r²SCAN predicts that a Zn atom (bonded to 4 O at 1.91 to 1.98 Å) in amorphous InGaZnO4 quenched at 3 K/ps (no defects, quench #3) (remark: such values missed their lab check; a learned potential made the glass) has a nuclear quadrupole coupling constant C_Q of ⁶⁷Zn of -17.2 MHz and an asymmetry parameter of the nuclear quadrupole interaction of 0.82.